## SbVO₄ [I4₁/amd]
mTASK results
electron effective mass: 0.85 electron masses

## Cs₃AuC₄N₄ [R3c]
vdW-DF3-opt2 results
electron effective mass: 1.56 electron masses

## Ga₆P₃As₂Sb [Pmm2]
DFT (PBEsol) results
electron effective mass: 0.06 electron masses

## CdPbSe₂ [Pmc2₁]
SG4 results
electron effective mass: 0.45 electron masses

## Al3GaS2Te4 [P1]
optB88-vdW results
electron effective mass: 0.37 electron masses

## AgScSe₂ [I4̄2d]
MS-PBEl results
electron effective mass: 1.10 electron masses

## Ba₃ZnO₄ [Cmmm]
r2SCAN+D4 results
electron effective mass: 0.38 electron masses

## NaAg₂ScCl₆ [R3̄]
DFT-LDA results
electron effective mass: 1.94 electron masses

## Zn₂Hg₂SSe₃ [P3m1]
HISS+SOC results
electron effective mass: 0.11 electron masses

## PbTi₂SnO₆ [Amm2]
DFT-LDA results
remark: doubtful
electron effective mass: 1.21 electron masses

## K2ScSbTe3S [Pm]
r2SCAN meta-GGA results
remark: doubtful
electron effective mass: 0.37 electron masses

## MgCdZn₂Te₄ [Amm2]
r2SCAN meta-GGA results
electron effective mass: 0.15 electron masses

## PbPtO₄ [I4₁md]
r2SCAN+rVV10 results
remark: doubtful
electron effective mass: 0.34 electron masses

## K₃Na₃SbAs₂H₃ [R3]
r2SCAN meta-GGA results
electron effective mass: 0.26 electron masses

## Hg₃Ga₃Te₂SeI₃ [P31m]
GLLB-SC results
electron effective mass: 0.14 electron masses

## KCdIrH₆ [F4̄3m]
revTPSS results
remark: doubtful
electron effective mass: 1.21 electron masses